Simulation summary

* Cu4CdHgI8 (Amm2): r²SCAN calculated bandgap 0.97 eV
* RuFeCu4 (Pmmm): r²SCAN calculated bandgap 0.00 eV
* C20H20F6O4PS12 (P-1): rVV10 calculated bandgap 0.00 eV
* H4PbNCl3 (R3): r²SCAN calculated bandgap 3.05 eV
* LiCa2AgCl6 (R3): HSEsol calculated bandgap 5.10 eV
* Ga7NP3As3 (R3m): TM calculated bandgap 0.00 eV
* ScSbSe3 (P21/m), +1.6% equibiaxial strain in (001), other strain components zero: r2SCAN+D3(BJ) calculated bandgap 0.85 eV
* Cs2Li4Ac2BiSb3 (Cm): HSE06 calculated bandgap 1.19 eV
* CSe2 (P42/mnm), pressurized to 3 GPa: mTASK calculated bandgap 2.47 eV
* Sc4Hf2TlIn (P4/mmm): r2SCAN+SOC calculated bandgap 0.00 eV
* ordered Hg0.4Zn0.6S (R3m), -1% strain applied along the [1-100] axis: HSE06 calculated bandgap 1.59 eV
* C4H12I6O4Ta2 (P-1): HSE06+D3 calculated bandgap 2.39 eV